Hf$_{2}$Nb$_{2}$CN$_{2}$(010) surface in No. 44, slab thickness = 11.1 Å / DFT (PBEsol) / vacuum work function: 3.31 eV
V$_{3}$Cr$_{2}$Ru(110) surface in No. 123, slab thickness = 6.2 Å / HSE06 hybrid DFT / vacuum work function: 4.82 eV